DFT results

PBEsol gives wurtzite manganese monoselenide (remark: not the ground state) a largest atomic spin magnetic moment of 4.239 Bohr magnetons. PET-OMAD-S (machine-learned potential) predicts that Sc at the Hf position in C1 Hf1 Ru3 (Pm-3m) (sublattice concentration 1/8) has a substitutional energy of 0.30 eV. EV93 predicts that a two-dimensional crystal of CoC4N2H4Cl2 (Cmmm) (number of layers: 3) has a largest atomic spin magnetic moment of 2.572 Bohr magnetons. r²SCAN+rVV10 gives Ni at the Pd position (next to 4 Au, 7 Pd and 1 W) in Au1 Pd4 W1 (Pmmm) (sublattice concentration 1/24) a N(E) within ~0.4 eV of E_F of 0.563 states/eV per atom. r²SCAN predicts that neutral antisite S on the W sublattice (6-fold site) in a sheet of S1 Te1 W1 (supercell of 36 atoms) has an E_vac − E_VBM of 4.94 eV. PBEsol gives a (100)-oriented Ag1 W6 surface (C2/m) (9.4 Å slab) a surface energy σ of 3.46 J/m². PBEsol predicts that a neutral S vacancy (site 1 of 2) in Cd6S4SeTe (R3) (24-atom cell, from the pure elements) has a formation energy of 2.66 eV. HSE06 predicts that S at the Se position in Cd2 Mg1 Se1 Te2 (C2) (sublattice concentration 1/4) has a calculated maximum bandgap in the neighbourhood of the Fermi energy of 1.259 eV and a calculated occupied-unoccupied gap of 1.259 eV. DD-PBE0 predicts that AcLaTl2Te2Se2 (P2/m) has a calculated electronic band gap of 1.99 eV. r²SCAN gives a neutral Pd monovacancy (next to 6 Ni, 2 Pd and 4 Sn) in Ni3 Pd3 Sn2 (Pmmm) (supercell of 32 atoms) an average displacement of first-nearest-neighbor atoms away from the defect site of -0.041 Å and a maximum atomic displacement in the host lattice of 0.079 Å. r²SCAN+rVV10 predicts that Cl at the O position (site 1 of 3) in trivanadium heptaoxide (V3O7) (Pmmn) (sublattice concentration 1/28) has a net magnetic moment of the simulation cell (spin only) of 5 Bohr magnetons and a largest atomic spin magnetic moment of 1.336 Bohr magnetons. r²SCAN gives a neutral In vacancy (site 3 of 3) in In6N5As (P31m) (36-atom cell) an average displacement of first-nearest-neighbor atoms away from the defect site of -0.296 Å and a maximum atomic displacement in the host lattice of 2.182 Å. HISS+SOC gives a (010)-oriented Ca1 Hf1 La2 O6 surface (P21/c) (6.0 Å slab) (remark: doubtful: it includes the strain energy of another functional's geometry) a surface energy σ of 1.14 J/m². PBEsol predicts that a neutral O vacancy (next to 1 Hf) in La4HfZrO10 (Amm2) (48-atom cell, from the pure elements) has a formation energy of 6.49 eV. r²SCAN gives Al1 Rh4 Sc2 Tl1 (P4/mmm) an average volume per atom of 15.8 Å^3/atom. HSE06 predicts that Rb at the Ba position in Ba1 Cu4 O4 (P4/nbm) (sublattice concentration 1/4) has a net magnetic moment of the simulation cell (spin only) of 9 Bohr magnetons and a largest atomic spin magnetic moment of 0.459 Bohr magnetons. LDA predicts that Bi at the Au position in B11 TiAu (Bi doping level: 25%) has a N(E) within ~0.4 eV of E_F of 0.982 states/eV per atom. PBEsol gives F at the N position in Ga2 N1 V3 (P4132) (sublattice concentration 1/4) a N(E) within ~0.4 eV of E_F of 0.714 states/eV per atom. PBEsol gives the (110) surface of Ca2ZnGa6 (C2/m) (5.0 Å film) (remark: doubtful) a N(E) within ~0.2 eV of E_F of 0.410 states/eV per atom. rev-vdW-DF2 gives S5 Sb6 Se1 (P1) a ρ of 5.021 g/cm³, a ⟨d_NN⟩ of 2.585 Å, a lattice parameter along the a axis of 5.577 Å, a unit cell dimension b of 7.443 Å, a lattice parameter c of 8.662 Å and a mean nearest-neighbour (NN) distance of selenium for a coordination number of 2 of 2.712 Å. sX-LDA gives the (11-20) surface of B2PSb (R3m) (8.6 Å film) (remark: doubtful: it includes the strain energy of another functional's geometry) a surface energy σ of 1.34 J/m². MACE-MPA-0 (machine-learned potential) predicts that a (001)-oriented Fe1 Ni2 surface (Cmcm) (8.7 Å slab) has a surface energy σ of 2.55 J/m². HISS predicts that Ta3 W5 (Im-3m) has a N(E) within ~0.4 eV of E_F of 0.476 states/eV per atom. MGGAC predicts that Ag1 Gd1 In1 (P-62m) has a N(E) within ~0.4 eV of E_F of 0.496 states/eV per atom, a DOS spin polarization near E_F of -4.14 % and a largest atomic spin magnetic moment of 6.940 Bohr magnetons. WC gives a (100)-oriented Au3 Lu1 surface (Pmmn) (4.9 Å slab) an electron work function of 4.22 eV. r²SCAN predicts that Sr at the Ba position in Ba2 Cu1 Pd4 Sn3 (P-4m2) (sublattice concentration 1/8) has a lattice parameter along the a axis of 4.644 Å, a lattice parameter c of 10.82 Å, an average bond length at the dopant site (18 nearest neighbors) of 3.592 Å and a ΔV/V (per-atom volumes) of -0.709 %. r²SCAN predicts that Sc3Pd2Al3Ga (P-6) has an average volume per atom of 17.7 Å^3/atom. r²SCAN gives the (0001) surface plane of tricopper silicide (Cu3Si) (P63/mmc) (4.1 Å slab) a ⟨d_NN⟩ of 2.493 Å, a film thickness t from the outermost nuclear positions of 2.093 Å and a minimum nearest-neighbour distance of 2.493 Å. LDA predicts that a (010)-oriented Ca1 Rh1 Zn1 surface (Pnma) (13.1 Å slab) has a calculated electronic band gap of 0.00 eV. PBEsol gives Rb at the Ba position in rhombohedral barium metatitanate (sublattice concentration 1/9) (remark: doubtful) a net magnetic moment of the simulation cell (spin only) of 0.970 Bohr magnetons. N12 gives Cd at the Au position (10-fold site) in Au2 Cu2 Sn1 (I4mm) (sublattice concentration 1/10) a N(E) within ~0.4 eV of E_F of 0.290 states/eV per atom. rMS-RPBEl predicts that a (11-20)-oriented Cu1 Ni1 Ta1 surface (P-6m2) (4.1 Å slab) has a calculated electronic band gap of 0.00 eV.